Relaxed structures from a DFT study of Be on Si's site at the C core of the Lomer edge dislocation in SiC (F-43m)

They can include metastable forms and reference structures, such as a clean host or a free molecule. Learned potentials proposed many of the starting structures, and made any amorphous part.

The defect in the dipole's cell (BeC280Si279, net moment 0.2 μB), relaxed in r2SCAN:
560
Lattice="15.3561 -15.482 -1.5404 15.3562 15.482 1.5401 0 0 12.3218" pbc="T T T"
Si 15.323 -13.818 0.001
C 13.922 -12.65 0
C 16.976 -12.722 0
Si 15.752 -9.397 0
Si 18.834 -9.438 0
Si 12.739 -9.326 0
Si 9.73 -9.214 0
C 20.435 -8.351 0
C 14.276 -8.268 -0.001
C 17.315 -8.304 0
C 8.189 -8.199 0
C 11.271 -8.212 0
Si 6.65 -5.165 0
Si 9.726 -5.165 0
Si 12.733 -5.076 -0.001
Si 15.729 -4.992 -0.001
Si 18.826 -4.95 -0.001
Si 22.013 -4.858 0.013
Si 25.116 -4.882 -0.007
C 8.188 -4.179 0
C 5.18 -4.061 0
C 11.196 -4.061 0
C 14.159 -3.907 0
C 17.207 -3.86 0
C 20.335 -3.788 0.003
C 26.766 -3.796 0.001
C 23.578 -3.727 -0.002
Si 7.037 -1.041 0
Si 9.336 -1.041 0
Si 4.184 -0.676 0.001
Si 12.187 -0.675 -0.001
Si 1.136 -0.58 0.001
Si 15.231 -0.578 -0.001
Si 18.322 -0.505 -0.005
Si 28.745 -0.514 0.003
Si 25.55 -0.398 0.026
C 15.08 -14.901 1.541
Si 14.08 -11.566 1.541
Si 17.13 -11.629 1.541
C 18.764 -10.559 1.54
C 15.668 -10.489 1.54
C 12.677 -10.38 1.54
Si 8.188 -7.187 1.54
Si 11.273 -7.191 1.54
Si 14.288 -7.2 1.54
Si 17.33 -7.192 1.54
Si 20.448 -7.195 1.54
Si 23.55 -7.202 1.54
C 6.642 -6.179 1.54
C 9.735 -6.18 1.54
C 12.777 -6.121 1.54
C 15.786 -6.084 1.54
C 18.868 -6.074 1.54
C 21.996 -6.036 1.54
Si 8.187 -3.176 1.54
Si 5.253 -3.019 1.541
Si 11.12 -3.019 1.54
Si 14.025 -2.823 1.54
Si 17.057 -2.76 1.54
Be 23.973 -2.813 1.541
Si 20.167 -2.68 1.54
Si 26.869 -2.656 1.541
C 6.772 -2.05 1.54
C 9.601 -2.05 1.54
C 3.938 -1.757 1.541
C 12.434 -1.756 1.54
C 15.438 -1.664 1.54
C 18.487 -1.595 1.54
C 28.569 -1.609 1.541
C 25.417 -1.482 1.541
C 21.356 -1.277 1.54
Si 6.241 1.439 1.54
Si 10.131 1.439 1.54
Si 3.056 1.601 1.541
Si 13.314 1.603 1.54
Si 16.4 1.669 1.54
Si 19.413 1.774 1.54
Si 27.658 1.753 1.541
Si 22.251 2.077 1.539
Si 24.83 2.064 1.541
C 8.188 2.41 1.54
C 4.785 2.657 1.541
C 11.589 2.656 1.54
C 14.752 2.761 1.54
C 17.799 2.84 1.54
C 20.698 3.045 1.54
C 26.382 3.037 1.54
C 23.544 3.314 1.54
Si 9.753 5.949 1.54
Si 6.626 5.951 1.54
Si 12.9 6.041 1.54
Si 15.979 6.087 1.54
Si 18.992 6.16 1.54
Si 22.003 6.269 1.54
C 8.19 7.11 1.54
C 11.302 7.126 1.54
C 14.418 7.177 1.54
C 17.455 7.215 1.541
C 20.462 7.27 1.54
Si 18.999 10.407 1.541
Si 12.914 10.533 1.541
Si 16.004 10.491 1.541
C 14.527 11.621 1.541
C 17.573 11.575 1.541
Si 15.322 -13.819 3.081
C 13.922 -12.651 3.082
C 16.975 -12.723 3.081
Si 15.752 -9.397 3.081
Si 18.834 -9.438 3.08
Si 12.739 -9.325 3.081
Si 9.73 -9.214 3.08
C 20.435 -8.35 3.08
C 14.276 -8.268 3.08
C 17.315 -8.304 3.081
C 8.189 -8.199 3.081
C 11.271 -8.212 3.08
Si 6.65 -5.164 3.081
Si 9.726 -5.165 3.08
Si 12.733 -5.076 3.08
Si 15.729 -4.992 3.081
Si 18.826 -4.95 3.081
Si 22.013 -4.857 3.068
Si 25.116 -4.882 3.088
C 8.188 -4.179 3.081
C 5.18 -4.061 3.081
C 11.196 -4.061 3.08
C 14.159 -3.907 3.08
C 17.207 -3.86 3.08
C 20.335 -3.788 3.077
C 26.766 -3.796 3.081
C 23.578 -3.727 3.083
Si 7.037 -1.041 3.081
Si 9.336 -1.041 3.081
Si 4.184 -0.676 3.081
Si 12.187 -0.675 3.08
Si 1.136 -0.58 3.081
Si 15.231 -0.578 3.081
Si 18.322 -0.505 3.084
Si 28.745 -0.514 3.079
Si 25.55 -0.398 3.057
Si 21.472 -0.32 3.113
C 5.903 0.379 3.081
C 10.47 0.379 3.08
C 2.808 0.518 3.081
C 13.564 0.519 3.08
C 16.642 0.586 3.082
C 19.708 0.71 3.098
C 27.344 0.681 3.084
C 24.357 1.048 3.079
C 22.716 1.064 3.078
Si 8.188 3.582 3.081
Si 4.912 3.765 3.081
Si 11.462 3.765 3.081
Si 14.599 3.854 3.081
Si 17.647 3.924 3.082
Si 20.607 4.095 3.081
Si 26.479 4.089 3.08
Si 23.545 4.277 3.08
C 6.599 4.785 3.081
C 9.778 4.784 3.081
C 12.968 4.922 3.081
C 16.061 4.995 3.082
C 19.053 5.105 3.081
C 22.014 5.264 3.08
C 25.075 5.263 3.08
Si 11.296 8.28 3.081
Si 14.406 8.29 3.081
Si 17.444 8.284 3.081
Si 20.46 8.292 3.08
C 9.754 9.437 3.081
C 12.87 9.405 3.081
C 15.948 9.398 3.081
C 18.956 9.361 3.081
Si 14.656 12.724 3.081
Si 17.701 12.66 3.081
C 16.285 13.815 3.081
C 15.073 -14.904 4.621
Si 14.079 -11.566 4.622
Si 17.129 -11.63 4.621
C 18.763 -10.559 4.621
C 15.667 -10.489 4.621
C 12.677 -10.38 4.621
Si 8.189 -7.187 4.621
Si 11.273 -7.191 4.621
Si 14.288 -7.2 4.621
Si 17.329 -7.192 4.621
Si 20.444 -7.197 4.62
Si 23.546 -7.203 4.621
C 6.642 -6.179 4.621
C 9.735 -6.179 4.621
C 12.777 -6.121 4.621
C 15.786 -6.084 4.621
C 18.867 -6.074 4.621
C 21.989 -6.034 4.618
Si 8.187 -3.176 4.621
Si 5.252 -3.018 4.621
Si 11.123 -3.018 4.62
Si 14.036 -2.821 4.62
Si 17.09 -2.758 4.619
Si 20.253 -2.665 4.613
Si 26.837 -2.672 4.615
Si 23.565 -2.565 4.569
C 6.772 -2.05 4.621
C 9.603 -2.05 4.621
C 3.934 -1.758 4.621
C 12.441 -1.757 4.62
C 15.456 -1.667 4.62
C 18.547 -1.605 4.618
C 28.537 -1.61 4.62
C 21.756 -1.474 4.609
C 25.327 -1.485 4.616
Si 6.24 1.438 4.621
Si 10.133 1.439 4.621
Si 3.055 1.601 4.622
Si 13.316 1.602 4.621
Si 16.403 1.669 4.623
Si 19.414 1.775 4.633
Si 27.657 1.753 4.619
Si 22.253 2.08 4.621
Si 24.834 2.066 4.615
C 8.188 2.41 4.621
C 4.785 2.657 4.621
C 11.59 2.656 4.621
C 14.754 2.761 4.622
C 17.8 2.841 4.627
C 20.7 3.047 4.623
C 26.384 3.039 4.62
C 23.547 3.314 4.62
Si 9.753 5.949 4.622
Si 6.626 5.951 4.621
Si 12.9 6.041 4.622
Si 15.979 6.087 4.622
Si 18.993 6.16 4.621
Si 22.004 6.269 4.62
C 8.19 7.11 4.622
C 11.302 7.126 4.622
C 14.418 7.177 4.622
C 17.455 7.215 4.622
C 20.462 7.271 4.621
Si 18.999 10.407 4.621
Si 12.914 10.533 4.622
Si 16.004 10.492 4.622
C 14.527 11.621 4.621
C 17.573 11.575 4.621
Si 15.319 -13.821 6.162
C 13.918 -12.654 6.161
C 16.973 -12.724 6.161
Si 15.752 -9.397 6.161
Si 18.833 -9.439 6.161
Si 12.739 -9.325 6.161
Si 9.73 -9.214 6.161
C 20.433 -8.351 6.161
C 14.276 -8.268 6.161
C 17.315 -8.304 6.161
C 8.189 -8.199 6.161
C 11.271 -8.212 6.161
Si 6.65 -5.164 6.161
Si 9.726 -5.164 6.161
Si 12.735 -5.074 6.161
Si 15.732 -4.989 6.16
Si 18.824 -4.946 6.159
Si 21.974 -4.877 6.155
Si 25.119 -4.88 6.158
C 8.188 -4.179 6.161
C 5.179 -4.061 6.162
C 11.197 -4.06 6.161
C 14.162 -3.906 6.16
C 17.212 -3.858 6.16
C 20.338 -3.787 6.158
C 26.752 -3.792 6.161
C 23.544 -3.687 6.158
Si 7.037 -1.041 6.161
Si 9.337 -1.041 6.161
Si 4.181 -0.676 6.162
Si 12.192 -0.675 6.161
Si 1.13 -0.582 6.161
Si 15.243 -0.58 6.16
Si 18.349 -0.514 6.16
Si 28.736 -0.518 6.16
Si 21.55 -0.375 6.157
Si 25.539 -0.379 6.155
C 5.902 0.378 6.161
C 10.473 0.378 6.161
C 2.804 0.517 6.161
C 13.57 0.518 6.16
C 16.656 0.58 6.16
C 19.752 0.679 6.161
C 27.331 0.672 6.161
C 22.726 1.063 6.16
C 24.36 1.06 6.16
Si 8.188 3.582 6.162
Si 4.912 3.765 6.161
Si 11.463 3.764 6.162
Si 14.601 3.854 6.162
Si 17.649 3.924 6.164
Si 20.608 4.097 6.162
Si 26.48 4.09 6.16
Si 23.546 4.278 6.16
C 6.598 4.784 6.161
C 9.778 4.783 6.162
C 12.969 4.921 6.162
C 16.062 4.996 6.163
C 19.054 5.106 6.162
C 22.016 5.265 6.161
C 25.075 5.263 6.161
Si 11.298 8.276 6.164
Si 14.405 8.29 6.162
Si 17.444 8.284 6.162
Si 20.46 8.292 6.161
C 9.756 9.432 6.168
C 12.869 9.404 6.163
C 15.947 9.398 6.162
C 18.956 9.361 6.162
Si 14.64 12.723 6.16
Si 17.694 12.66 6.161
C 16.274 13.814 6.161
C 15.073 -14.904 7.702
Si 14.079 -11.567 7.701
Si 17.129 -11.63 7.701
C 18.763 -10.56 7.701
C 15.667 -10.49 7.701
C 12.677 -10.38 7.701
Si 8.188 -7.187 7.701
Si 11.273 -7.191 7.701
Si 14.289 -7.199 7.701
Si 17.329 -7.191 7.701
Si 20.44 -7.2 7.701
Si 23.544 -7.204 7.701
C 6.642 -6.179 7.701
C 9.735 -6.179 7.701
C 12.778 -6.121 7.701
C 15.787 -6.083 7.701
C 18.867 -6.072 7.701
C 21.989 -6.032 7.701
Si 8.188 -3.176 7.701
Si 5.251 -3.018 7.702
Si 11.124 -3.018 7.701
Si 14.038 -2.821 7.701
Si 17.094 -2.758 7.701
Si 20.257 -2.668 7.701
Si 26.832 -2.671 7.702
Si 23.547 -2.547 7.701
C 6.772 -2.05 7.701
C 9.604 -2.05 7.701
C 3.932 -1.758 7.702
C 12.443 -1.757 7.701
C 15.46 -1.667 7.701
C 18.554 -1.608 7.701
C 28.532 -1.612 7.702
C 21.769 -1.48 7.701
C 25.319 -1.482 7.702
Si 6.239 1.438 7.701
Si 10.134 1.438 7.701
Si 3.053 1.6 7.702
Si 13.32 1.601 7.701
Si 16.411 1.665 7.701
Si 19.433 1.757 7.701
Si 27.652 1.751 7.702
Si 22.254 2.076 7.7
Si 24.834 2.072 7.702
C 8.187 2.409 7.701
C 4.783 2.656 7.701
C 11.591 2.655 7.701
C 14.758 2.758 7.701
C 17.811 2.833 7.701
C 20.702 3.044 7.701
C 26.385 3.04 7.701
C 23.545 3.314 7.701
Si 6.624 5.949 7.702
Si 9.752 5.948 7.702
Si 12.901 6.04 7.703
Si 15.979 6.088 7.702
Si 18.993 6.162 7.701
Si 22.004 6.27 7.701
C 8.188 7.11 7.702
C 11.302 7.125 7.704
C 14.417 7.178 7.702
C 17.455 7.216 7.702
C 20.463 7.271 7.701
Si 18.997 10.408 7.702
Si 12.91 10.533 7.701
Si 16 10.492 7.702
C 14.52 11.622 7.702
C 17.57 11.575 7.702
Si 15.321 -13.819 9.242
C 13.921 -12.651 9.24
C 16.974 -12.723 9.241
Si 15.752 -9.398 9.241
Si 18.833 -9.439 9.241
Si 12.739 -9.326 9.242
Si 9.73 -9.214 9.242
C 20.433 -8.351 9.241
C 14.276 -8.268 9.241
C 17.315 -8.304 9.241
C 8.189 -8.199 9.241
C 11.271 -8.212 9.241
Si 6.65 -5.164 9.242
Si 9.726 -5.164 9.241
Si 12.735 -5.074 9.241
Si 15.732 -4.989 9.241
Si 18.824 -4.946 9.242
Si 21.974 -4.877 9.247
Si 25.119 -4.881 9.245
C 8.188 -4.179 9.241
C 5.179 -4.061 9.242
C 11.197 -4.06 9.241
C 14.162 -3.906 9.241
C 17.212 -3.858 9.241
C 20.338 -3.787 9.244
C 26.752 -3.792 9.243
C 23.544 -3.687 9.245
Si 7.037 -1.041 9.241
Si 9.337 -1.041 9.241
Si 4.181 -0.676 9.242
Si 12.192 -0.675 9.241
Si 1.13 -0.582 9.243
Si 15.243 -0.58 9.241
Si 18.349 -0.514 9.241
Si 28.736 -0.518 9.244
Si 21.55 -0.375 9.245
Si 25.539 -0.379 9.249
C 5.901 0.378 9.242
C 10.473 0.378 9.241
C 2.804 0.517 9.242
C 13.57 0.517 9.241
C 16.657 0.58 9.241
C 19.752 0.679 9.24
C 27.331 0.672 9.243
C 22.726 1.063 9.241
C 24.36 1.06 9.242
Si 8.187 3.581 9.241
Si 4.911 3.764 9.242
Si 11.463 3.763 9.241
Si 14.602 3.853 9.24
Si 17.649 3.923 9.238
Si 20.608 4.097 9.239
Si 26.479 4.089 9.243
Si 23.546 4.278 9.242
C 6.597 4.784 9.241
C 9.778 4.782 9.241
C 12.97 4.92 9.241
C 16.062 4.995 9.24
C 19.054 5.106 9.24
C 22.016 5.265 9.241
C 25.075 5.263 9.241
Si 11.294 8.279 9.242
Si 14.404 8.29 9.242
Si 17.443 8.285 9.242
Si 20.459 8.292 9.241
C 9.744 9.446 9.242
C 12.866 9.407 9.242
C 15.945 9.399 9.242
C 18.955 9.361 9.242
Si 14.637 12.723 9.242
Si 17.693 12.66 9.242
C 16.271 13.813 9.242
C 15.08 -14.901 10.782
Si 14.079 -11.566 10.782
Si 17.13 -11.629 10.782
C 18.764 -10.559 10.782
C 15.668 -10.489 10.781
C 12.677 -10.38 10.782
Si 8.188 -7.187 10.782
Si 11.273 -7.191 10.781
Si 14.288 -7.2 10.781
Si 17.329 -7.192 10.781
Si 20.444 -7.197 10.782
Si 23.546 -7.203 10.781
C 6.642 -6.179 10.782
C 9.735 -6.179 10.781
C 12.777 -6.121 10.781
C 15.786 -6.084 10.78
C 18.867 -6.074 10.78
C 21.989 -6.034 10.785
Si 8.187 -3.176 10.782
Si 5.251 -3.018 10.782
Si 11.123 -3.018 10.781
Si 14.036 -2.821 10.781
Si 17.09 -2.758 10.782
Si 20.253 -2.665 10.789
Si 26.837 -2.672 10.789
Si 23.565 -2.565 10.834
C 6.772 -2.05 10.782
C 9.603 -2.05 10.781
C 3.934 -1.758 10.782
C 12.441 -1.757 10.781
C 15.456 -1.667 10.782
C 18.547 -1.605 10.783
C 28.537 -1.61 10.784
C 21.756 -1.474 10.793
C 25.327 -1.485 10.787
Si 6.24 1.438 10.782
Si 10.133 1.438 10.781
Si 3.055 1.601 10.782
Si 13.317 1.602 10.78
Si 16.403 1.669 10.778
Si 19.415 1.775 10.768
Si 27.657 1.753 10.785
Si 22.253 2.08 10.779
Si 24.833 2.066 10.788
C 8.187 2.409 10.782
C 4.784 2.656 10.782
C 11.59 2.656 10.781
C 14.754 2.76 10.781
C 17.801 2.841 10.776
C 20.7 3.047 10.779
C 26.384 3.039 10.782
C 23.547 3.314 10.782
Si 6.624 5.949 10.781
Si 9.752 5.948 10.781
Si 12.901 6.04 10.78
Si 15.979 6.087 10.781
Si 18.992 6.16 10.781
Si 22.003 6.269 10.781
C 8.188 7.11 10.781
C 11.302 7.125 10.78
C 14.417 7.177 10.781
C 17.455 7.215 10.782
C 20.462 7.271 10.781
Si 18.997 10.408 10.782
Si 12.91 10.533 10.783
Si 16 10.492 10.783
C 14.52 11.622 10.783
C 17.57 11.575 10.782
Si 21.472 -0.32 12.289
C 5.903 0.379 12.322
C 10.47 0.379 12.322
C 2.807 0.518 12.322
C 13.564 0.519 12.321
C 16.642 0.586 12.32
C 19.708 0.71 12.304
C 27.344 0.681 12.319
C 24.357 1.048 12.324
C 22.716 1.064 12.322
Si 8.187 3.582 12.322
Si 4.912 3.765 12.322
Si 11.462 3.764 12.321
Si 14.599 3.854 12.321
Si 17.647 3.923 12.319
Si 20.607 4.095 12.32
Si 26.479 4.089 12.323
Si 23.545 4.277 12.322
C 6.598 4.784 12.322
C 9.778 4.783 12.322
C 12.968 4.921 12.321
C 16.061 4.995 12.321
C 19.053 5.105 12.321
C 22.014 5.264 12.321
C 25.075 5.263 12.322
Si 11.298 8.276 12.319
Si 14.405 8.289 12.322
Si 17.444 8.284 12.322
Si 20.459 8.292 12.322
C 9.756 9.432 12.315
C 12.87 9.404 12.321
C 15.947 9.398 12.322
C 18.955 9.361 12.322
Si 14.64 12.723 12.324
Si 17.694 12.66 12.323
C 16.274 13.814 12.323
